DFT results

| crystal | space group | method | remark | net moment [μB per atom] |
|---|---|---|---|---|
| cubic KScH3 | No. 221 | r2SCAN | the magnetic order is undecided | 0.00 |
| orthorhombic YRh2Zn3 | No. 65 | r2SCAN | - | 0.00 |
| CaY2Te3 | Immm | PBEsol | - | 0.00 |
| tetragonal BaRhH2 | No. 123 | r2SCAN+rVV10 | - | 0.00 |
| triclinic cadmium pyroborate | No. 2 | r2SCAN | - | 0.00 |
| cubic LaCd3 | No. 225 | r2SCAN | - | 0.00 |
| orthorhombic PbSn2Cl6 | No. 62 | r2SCAN+rVV10 | - | 0.00 |
| hexagonal CsHgSb | No. 187 | r2SCAN+rVV10 | - | 0.00 |
| TiOCl2 | Imm2 | r2SCAN+D4 | - | 0.00 |
| trigonal CdTi(BO3)2 | No. 149 | r2SCAN | - | 0.00 |
| YThRu4 | F-43m | r2SCAN | - | 0.00 |
| CrB-type VB | Cmcm | PBE | - | 0.00 |